formula  symmetry  case  theory  density of states within about 0.2 eV of the Fermi energy [states/eV per atom]
HfTi4N5  Immm, No. 71  -  optB88-vdW  0.427
Pd4GeSi3  Pm, No. 6  -  LAK  0.237
Pd3IrPt2Ge3  Pm, No. 6  (010) plane strained biaxially by -1.5%  DFT (PBE)  0.295
NbIn7  Im-3m  -  DFT (PBEsol)  0.861